tetragonal Cs6Fe2Cl5F7 [#123]; r2SCAN+U+rVV10; ρ: 4.18 g/cm³; energy above the lowest-energy combination of other phases: 16 meV per atom